Simulation summary

Si [Fd-3m], cleavage through a sheet of Sn on Si sites in the (111) plane, 1.95 Sn per nm² or 1 per 4 primitive cells of the plane, neutral cell, cut between atomic planes 2.36 Å apart / HSE06 on r²SCAN geometries (remark: not checked against measurements; may depend on the slab's thickness; less certain, as the guest may lift the face's reconstruction) / relaxed ΔW_sep per Sn atom (bulk-to-surface E_seg, negative if embrittling) -0.77 eV / relative change in relaxed work of separation with respect to the pure crystal -7.8 % / relaxed cleavage energy (sum over both faces) 2.82 J m⁻²